Simulation summary

compound; symmetry; method; remark; minimum same-k energy spacing from the lowest conduction band to the next near the conduction band minimum in HSE06 [eV]
ilmenite-type zinc metagermanate; -; DFT-HSE06; or more; 3
Mg3ZnO4; P6_3/mmc; DFT-HSE06; or more; 3